DFT results

monoclinic Bi4GeSe3 in P2/c, #13; r²SCAN; E_form -0.08 eV per atom
CdSn4Te5 in I4/mmm; PBEsol; E_form -0.28 eV per atom
hexagonal V4ZnSnC2 in P-6m2, #187; PET-OMat-S (machine-learned potential); E_form -0.37 eV per atom
orthorhombic LuVAsO in Pmma, #51; PBEsol; E_form -1.60 eV per atom
trigonal TiSn4S4Se6 in P3m1, #156; r2SCAN+D3(BJ); E_form -0.65 eV per atom
trigonal Sn2ZrSe5Te in P3m1, #156; LDA (remark: doubtful: it includes the strain energy of another functional's geometry); E_form -0.63 eV per atom
monoclinic La3AsOS2 in C2/m, #12; MS1 (remark: doubtful: it includes the strain energy of another functional's geometry); E_form -2.36 eV per atom
Au3PO4 in P-43m; PBEsol+D3(BJ); E_form -0.45 eV per atom
trigonal ordered PtSe1.2Te0.8 in P-3m1, #164; r2SCAN+rVV10; E_form -0.40 eV per atom
hexagonal Ti5Nb in P6/mmm, #191; PBEsol; E_form 0.05 eV per atom
hexagonal MgYNi2 in P63/mmc, #194; MACE-MPA-0 (machine-learned potential); E_form -0.29 eV per atom
hexagonal Hf3PbC2 in P63/mmc, #194; PET-MAD-S 1.6 (machine-learned potential); E_form -0.90 eV per atom
tetragonal ordered Ba0.75Ca0.25S in P4/mmm, #123; PBEsol; E_form -2.10 eV per atom
orthorhombic W5Ir in Cmmm, #65; r²SCAN (remark: doubtful: it includes the strain energy of another functional's geometry); E_form 0.12 eV per atom
tetragonal Mn2AgSnS4 in I-42m, #121; MACE-MPA-0 (machine-learned potential); E_form -0.42 eV per atom
tetragonal AuCu2Ag in I-4m2, #119; RPA@r2SCAN; E_form -0.01 eV per atom